r2SCAN+rVV10 run on 180° domain wall of (010) orientation in ZrO2 in its polar orthorhombic Pca2_1 structure, with the tetragonal pattern reversed and the polar layers shifted by half a cell, strained across the polar axis by -1.5% along a and 0% along b (remark: not checked against measurements) finished: domain-wall energy = 209.7 mJ/m², barrier for the whole wall to move one step, with oxygen staying in its cation tetrahedron = 312.7 mJ/m², E_crit for rigid DW motion (0 K, O remaining in its cation tetrahedron) = 14 MV/cm, polarization change across the domain wall, O staying in its cation tetrahedron = 112.0 μC/cm², lattice expansion perpendicular to the wall plane = 3 pm